HSE06 run on hexagonal BaCuAs (P63/mmc), neutral vacancy on the copper sublattice (V_Cu), 24-atom cell finished: density of states within about 0.4 eV of the Fermi level = 0.181 states/eV per atom
HSEsol run on trigonal GdLa2O3(10-10) surface (P-3m1), 6.1 Å film (remark: doubtful: it includes the strain energy of another functional's geometry) finished: surface energy = 1.25 J/m2